Calculated properties

| crystal | space group | case | theory | density of states within about 0.4 eV of the Fermi level [states/eV per atom] |
|---|---|---|---|---|
| TaWS4 | R3m | arsenic on the sulfur site (As_S) (site 4 of 4), 1-in-16 replacement | rev-vdW-DF2 | 0.357 |
| MgMo2Si2 | P4/mbm | neutral O interstitial, 30-atom cell | LAK | 0.244 |